Simulation summary

1. amorphous Ga2O3, defect-free, quenched sample 5: LAK ΔSCF on r2SCAN geometries (remark: such values missed their lab check; a learned potential made the glass) change in the average O 1s − Ga 2p binding energy difference relative to crystalline β-Ga2O3 -0.05 eV
2. formation of [Ce(C7H3NO4)(H2O)6]⁺ from [Ce(H2O)8]³⁺ and C7H3NO4²⁻ in aqueous solution with release of 2 H2O, ligand, in any protonation state: dipicolinate: r2SCAN-D4/SMD//B3LYP-D4 with no outer waters (remark: the same calculation in ωB97M-V/SMD missed its lab check; the method's mean absolute error on like measurements is 10.1 log units; Ce's f orbital was held fixed, which can move it by several kJ/mol) log10 of the complex formation constant at 25 °C 20.7
3. H-saturated Si(111) (one H per top Si) after 5.2 nm⁻² of exchange, F replacing H, one impact of a neutral 50 eV Ar atom, polar angle 0°, aim 0.1 Å from highest Si, trajectory clearing H at 1.5 Å above the top by 0.10 Å and Si at the top by 0.10 Å, T_slab = 0 K: r2SCAN meta-GGA (remark: not checked against measurements; one trajectory, not a mean) net impact-induced energy change after slab relaxation, counting departed species at rest and taking the unimpacted slab plus free projectile as zero 9.90 eV
4. clean Cu(100), band of the umbrella of CH3 bonded to Si (3 modes per cell) at the reacting site after the step SiMe3(NMe2) → SiMe3* + NMe2*, computational cell 1.0 nm² in area: DFT (PBEsol) (remark: not checked against measurements; the product may have lower forms) absolute IR intensity A per cell (E-field perpendicular to the surface) 2.4 km/mol
5. amorphous SiO2 surface with 4.1 OH groups per nm², band of the Ru-C stretch of CH bonded to two C and Ru (the higher in wavenumber of 2 such; 2 modes per cell) at the reacting site before the step O-H* + O-Ru(EtCp)* → (O)2Ru* + EtCpH (earlier: Ru(EtCp)(dmpd) binds at O-H and loses dmpd as Hdmpd; dmpd = 2,4-dimethylpentadienyl), computational cell 1.5 nm² in area: r2SCAN+rVV10 (remark: one small patch, and a learned potential made the glass) ⟨d⟩ of the stretching bonds 2.096 Å, bond-parallel Cartesian force constant k_∥ between the two bonded atoms 9.5 eV/Å²
6. Si–N bond cleavage by aqueous HF2⁻ in the silicon nitride cluster model SiF3-NHSiF3, microsolvated by 3 extra waters, 1 mol/L etchant, associative route: LC-ωPBE-D3(BJ)/SMD//B3LYP-D4 (remark: this method missed its lab check; in ωB97M-V/SMD it lies below a neighboring minimum, so is no barrier from that side) ΔG(TS2, 2 H transfers) vs. separated reactants at 25 °C -25.0 kJ mol⁻¹
7. hydroxylated (-111) surface of monoclinic ZrO2 with 4.5 bridging OH groups per nm², N atom (bonded to 2 C and Hf) of intact adsorbed HfCp(NMe2)3, at a coverage of 0.75/nm²: PBEsol ΔSCF on r2SCAN+rVV10 geometries (remark: its lab check passed, but had no case like this; partly dissociated, with a bond stretched by over 18%; at best metastable, as a reacted form is lower; a bond of the surface opens) N 1s core-level binding energy (CLBE, from the surface's pre-adsorption vacuum level, aligned to one measured peak) 402.07 eV
8. HF-mediated Si–Ge bond scission in the SiGe model cluster SiH2(GeH3)-GeH3 in water, microsolvated by 6 extra waters, 1 mol/L etchant, associative route: ωB97M-V/SMD//B3LYP-D4 (remark: this method missed its lab check; the change with temperature is unreliable; rough, as its top isn't a saddle; ωB97M-V's barriers for Ge and SiGe are far above those from measured etch rates) activation free energy at 80 °C (largest rise from the reactants or any earlier minimum) 96.5 kJ mol⁻¹, log₁₀(k_TST/s⁻¹) per bond (80 °C, [etchant] = 1 M) -1.4
9. the reaction CH3CHOH* → CH2CHOH* + H* on Pt(111): optB88-vdW//rev-vdW-DF2 (remark: not checked against measurements) reaction energy relative to isolated adsorbed species, without coadsorbate interactions -0.05 eV
10. gas-phase protolysis NbCp(CO)4 + N2H4 → Nb(NH2NH)(CO)4 + CpH: ωB97X-D3(BJ) length of the newly formed Nb–N bond in the first product 2.01 Å, first-product Mayer bond order for the newly created Nb–N bond 1.11, Hirshfeld charge of Nb in the first product 0.41 e, length of the newly formed H–C bond in the second product 1.11 Å, MBO(H–C) for the new bond in the second product 0.92
11. the gas-phase oxidative addition Rh(acac) + HF → RhH(acac)F, acac: acetylacetonate: transition-state theory with Eckart tunneling on CCSD(T)//ωB97X-D3(BJ) (remark: the same calculation in ωB97M-V missed its lab check on rates; a ground state's spin is unsure; needs a change of spin, so may be far slower; another path, which needs no crossing of spins, may set the rate; may be far slower at low pressure; its basis overbinds saddles with such heavy atoms, so the barrier is probably too low) log10(k_∞/cm³ molecule⁻¹ s⁻¹) at 100 °C on the singlet surface -11.5, log10(k_∞/cm³ molecule⁻¹ s⁻¹) at 200 °C on the singlet surface -11.9, log10(k_∞/cm³ molecule⁻¹ s⁻¹) at 300 °C on the singlet surface -12.2, log10(k_∞/cm³ molecule⁻¹ s⁻¹) at 400 °C on the singlet surface -12.3
12. gas-phase dissociative electron attachment e⁻ + SiF2(NHtBu) → SiF(NHtBu) + F⁻: CCSD(T)//ωB97X-D3(BJ) (remark: not checked against measurements) thermochemical threshold E_th(0 K) 1.17 eV
13. beryllium and tin co-doped zinc blende AlN, 8.33 at.% Be and 8.33 at.% Sn on the cation sublattice, unstressed, disorder represented by a single Al40Be4Sn4N48 quasirandom cell: DFT-LDA (remark: not checked against measurements) a-axis length 4.358 Å
14. clean (100) facet of the cubic polymorph of TaN (distorted structure), N atom (bonded to O, and to Ta of the surface) of intact adsorbed NO, at a coverage of 0.65/nm²: RPBE ΔSCF on r2SCAN+rVV10 geometries (remark: not checked against measurements; the thin slab distorts; the surface is metastable, as it has a lower form; the slab is probably too thin, so it may be 0.4 eV off; a bond of the surface opens) E_B(N 1s) + Φ(adsorbate-free surface) − E_B(N 1s of N bonded to 3 H in gas-phase NH3) -4.74 eV
15. an O vacancy near the interface of orthorhombic Hf0.5Zr0.5O2(100) on amorphous Al2O3, 5.9 Å into the orthorhombic Hf0.5Zr0.5O2 from interface 1, at a site bonded to 1 Hf + 2 Zr: TASK (remark: one site in one model; the defect moves or rebonds away from this site; the same calculation in HSE06 missed its lab check) trap level E_t(+2/0) referenced to E_V of orthorhombic Hf0.5Zr0.5O2 4.20 eV
16. Ta(CH3)3Cl2 adsorbed on the CH3-precovered Al-terminated Al3Ta(110) surface (7.2 CH3/nm²), slab area 1.4 × 10⁻¹⁴ cm² per cell: rev-vdW-DF2 (remark: this method missed its lab check on clean surfaces; the layer has a lower arrangement that the search missed) E_ads (negative if bound) -0.36 eV